Simulation summary

TlGdS<sub>2</sub> [R-3m, no. 166], at 300 kelvin / r2SCAN+rVV10 / frequency below which heat is carried in 100 nm grains (50%): 80 cm-1 / frequency below which heat is carried in 100 nm grains (90%): 186 cm-1
NASICON-type sodium zirconium arsenate / DFT-r2SCAN / rms displacement along one axis at 298 K (Na): 0.158 Å / rms displacement along one axis at 298 K (Zr): 0.073 Å / rms displacement along one axis at 298 K (As): 0.079 Å / rms displacement along one axis at 298 K (O): 0.123 Å
chalcopyrite In<sub>0.5</sub>Ga<sub>0.5</sub>As, As 3d5/2 core-level photoemission / DFT-HSE06 / binding energy from the valence band top: 39.92 eV
In<sub>2</sub>SnO<sub>5</sub> [Pnma, no. 62] / DFT-r2SCAN (remark: without LO-TO splitting) / top optical phonon: 953 cm⁻¹
rhodium monotelluride [P6<sub>3</sub>/mmc, no. 194] / DFT-r2SCAN / percent change of axes for 1 percent of volume (a): 0.34 / percent change of axes for 1 percent of volume (c): 0.31
Ag<sub>2</sub>HgGeS<sub>4</sub> [Pc, no. 7] / DFT-r2SCAN / largest shear thickness coupling k2: 6.7 % / largest clamped film e31f: 0.61 C/m² / largest harvesting figure: 3.2 GPa
Ag<sub>2</sub>CdSiSeS<sub>3</sub> [Cm, no. 8], n-type carriers / r2SCAN + spin-orbit coupling / Seebeck coefficient at 300 K (doping 1e+18 per cm³): -288 μV/K / Seebeck coefficient at 300 K (doping 1e+19 per cm³): -117 μV/K / Seebeck coefficient at 300 K (doping 1e+20 per cm³): -32 μV/K
niobium sesquioxide [R-3, no. 148], n-type carriers / r2SCAN + spin-orbit coupling (remark: The undoped crystal's own electrons and holes change the coefficient by 10 μV/K or more up to 10¹⁹ per cm³ at 300 K, up to 10²¹ at 600 K and up to 10²¹ at 900 K, and the second set's often at heavier doping and lower temperature too. Those values, of which some even have their sign reversed, hang on the gap, and on giving electrons and holes the same relaxation time. r2SCAN usually makes a gap too narrow. HSE06 gives these bands a gap of 0.49 eV; The electrons are so heavy that they may hop rather than move in bands, which the calculation assumes) / Seebeck coefficient at 300 K (doping 1e+18 per cm³): 217 μV/K / Seebeck coefficient at 300 K (doping 1e+19 per cm³): -374 μV/K / Seebeck coefficient at 300 K (doping 1e+20 per cm³): -375 μV/K / Seebeck coefficient at 300 K (doping 1e+21 per cm³): -174 μV/K